Simulation summary

Calculations on PdNiSi2 (space group P21) with optB88-vdW yield a near-Fermi-level density of states (DOS, window half-width ≈ 0.2 eV) of 0.308 states/eV per atom. With GGA-PBE, we obtain for Ni3AgCuIn (space group P-6m2) (at 2.5 GPa) a near-Fermi-level density of states (DOS, window half-width ≈ 0.2 eV) of 0.670 states/eV per atom. Calculations on CdPb3SeTe3 (space group P4/mmm) with DFT-LDA (remark: doubtful) yield a near-Fermi-level density of states (DOS, window half-width ≈ 0.2 eV) of 0.096 states/eV per atom. Calculations on Mg2Cu3Zn (space group R-3m) with DFT-LDA yield a near-Fermi-level density of states (DOS, window half-width ≈ 0.2 eV) of 0.398 states/eV per atom. Calculations on TiVO4 (space group I-4m2) (+2.25% shear strain between [110] and [001]) with r²SCAN yield a near-Fermi-level density of states (DOS, window half-width ≈ 0.2 eV) of 0.528 states/eV per atom, a spin polarization near the Fermi level of 99.99 % and a highest spin moment of any atom of 1.051 μ_B. With GGA-PBEsol, we obtain for CoAgCu2 (space group C2/m) (+3% biaxial strain in the (001) plane) a near-Fermi-level density of states (DOS, window half-width ≈ 0.2 eV) of 0.984 states/eV per atom, an average Fermi velocity of 2.612 10⁵ m/s, a spin polarization near the Fermi level of -67.67 % and a highest spin moment of any atom of 1.609 μ_B. Calculations on CoFe (space group Cmmm) with r²SCAN yield a near-Fermi-level density of states (DOS, window half-width ≈ 0.2 eV) of 0.510 states/eV per atom, an average Fermi velocity of 5.617 10⁵ m/s, a spin polarization near the Fermi level of -48.34 % and a highest spin moment of any atom of 2.766 μ_B. Experiment gives CoFe (Pm-3m) an ordered moment of 2.8 μB (for Fe, ordered alloy, approximate, neutron diffraction and magnetization). With GGA-PBEsol, we obtain for TiTaN (space group Cmmm) a near-Fermi-level density of states (DOS, window half-width ≈ 0.2 eV) of 0.551 states/eV per atom. With r²SCAN, we obtain for Ta3W3N4 (space group P4mm) (-0.5% uniaxial strain along [110]) a near-Fermi-level density of states (DOS, window half-width ≈ 0.2 eV) of 0.262 states/eV per atom, an elastic strain energy of 0.589 meV atom⁻¹ and a stress along the uniaxial loading direction (positive for tension) of -3.219 GPa. Calculations on a two-dimensional (2D) nanosheet of Nb2MoReSeS7 (+3% biaxial strain in its plane) with r²SCAN yield a near-Fermi-level density of states (DOS, window half-width ≈ 0.2 eV) of 0.203 states/eV per atom, an elastic strain energy of 26.11 meV atom⁻¹ and an average in-plane stress (tensile positive) of 4.324 N/m. With r²SCAN, we obtain for ErGa3 (space group Pm-3m) (at 15 GPa) a near-Fermi-level density of states (DOS, window half-width ≈ 0.2 eV) of 1.806 states/eV per atom, an average Fermi velocity of 1.573 10⁵ m/s, a spin polarization near the Fermi level of -86.74 % and a highest spin moment of any atom of 2.689 μ_B. Calculations on hcp Sm (space group P63/mmc) with GGA-PBEsol yield a near-Fermi-level density of states (DOS, window half-width ≈ 0.2 eV) of 7.880 states/eV per atom, an average Fermi velocity of 0.661 10⁵ m/s, a spin polarization near the Fermi level of 82.51 % and a highest spin moment of any atom of 5.701 μ_B. Experimentally, Sm (phase not stated) has an ordered moment of 0.15 μB (for Sm, cubic sites, total moment (4f plus conduction), form factor extrapolated to zero angle, neutron diffraction). Calculations on D03 Mg3La with r²SCAN yield a near-Fermi-level density of states (DOS, window half-width ≈ 0.2 eV) of 0.445 states/eV per atom and an average Fermi velocity of 6.203 10⁵ m/s. With GGA-PBEsol, we obtain for Cu2ZnSnO4 (space group P-3m1) (-0.8% biaxial strain in the (0001) plane) (remark: doubtful) a near-Fermi-level density of states (DOS, window half-width ≈ 0.2 eV) of 0.450 states/eV per atom. With GGA-PBEsol, we obtain for Mo2Co3Ni3 (space group P4mm) (on the lattice of Fe2Co3Ni3) a near-Fermi-level density of states (DOS, window half-width ≈ 0.2 eV) of 1.123 states/eV per atom. Calculations on C54 TiSi2 (space group Fddd) (at 3 GPa) with r²SCAN yield a near-Fermi-level density of states (DOS, window half-width ≈ 0.2 eV) of 0.336 states/eV per atom and a Tm of 1886 K. In the lab, TiSi2 (Fddd) at ambient pressure shows a melting point of 1500 °C (congruent). With GGA-PBEsol, we obtain for Sr2ZrNbO6 (space group Pmm2) (at 6 GPa) a near-Fermi-level density of states (DOS, window half-width ≈ 0.2 eV) of 0.204 states/eV per atom. With GGA-PBEsol, we obtain for Hf4CN3 (space group R-3m) (+2% uniaxial strain along [0001]) a near-Fermi-level density of states (DOS, window half-width ≈ 0.2 eV) of 0.271 states/eV per atom, an elastic strain energy of 5.355 meV atom⁻¹ and a stress along the uniaxial loading direction (positive for tension) of 7.517 GPa. Calculations on TaTiC2 (space group P4/mmm) with GGA-PBEsol yield a near-Fermi-level density of states (DOS, window half-width ≈ 0.2 eV) of 0.303 states/eV per atom and an average Fermi velocity of 6.764 10⁵ m/s. With r²SCAN, we obtain for Mg2ScTa (space group Pmm2) (+2.4% biaxial strain in the (001) plane) a near-Fermi-level density of states (DOS, window half-width ≈ 0.2 eV) of 0.863 states/eV per atom. Calculations on HfTe2 (hafnium ditelluride) (space group P-3m1) with DFT-LDA yield a near-Fermi-level density of states (DOS, window half-width ≈ 0.2 eV) of 0.309 states/eV per atom and an average Fermi velocity of 5.225 10⁵ m/s. With rVV10, we obtain for Ga2NP (space group P-3m1) a near-Fermi-level density of states (DOS, window half-width ≈ 0.2 eV) of 0.275 states/eV per atom. Calculations on MgGa2P2 (space group R-3m) (on the lattice of MgGa2As2) with WC yield a near-Fermi-level density of states (DOS, window half-width ≈ 0.2 eV) of 0.098 states/eV per atom. With rev-vdW-DF2, we obtain for PbGeAs2 (space group R3m) a near-Fermi-level density of states (DOS, window half-width ≈ 0.2 eV) of 0.189 states/eV per atom and an average Fermi velocity of 3.668 10⁵ m/s.